DFT results

Cr2GaC MAX phase (space group P63/mmc), +3% uniaxial strain along [1-100] / DFT-PBEsol / DOS within ~0.2 eV of E_F: 0.896 states/eV per atom / elastic strain energy: 8.027 meV atom⁻¹ / σ (uniaxial, tension positive): 7.866 GPa
alpha-tungsten semicarbide (space group P-3m1, No. 164) / DFT (r2SCAN) / DOS within ~0.2 eV of E_F: 0.450 states/eV per atom / mean magnitude of the group velocity on the Fermi surface: 7.127 10⁵ m/s / E − E(P-31m): 55.50 meV atom⁻¹
Co2MoVSi2 (space group P-4m2, No. 115), at 4.5 GPa / DFT-PBEsol (remark: doubtful) / DOS within ~0.2 eV of E_F: 0.939 states/eV per atom
Ga4Ni3Pt (space group R3, No. 146), +1% biaxial strain in the (0001) plane / DFT-PBE / DOS within ~0.2 eV of E_F: 0.333 states/eV per atom / elastic strain energy: 1.435 meV atom⁻¹ / avg. in-plane stress (+ = tension): 1.894 GPa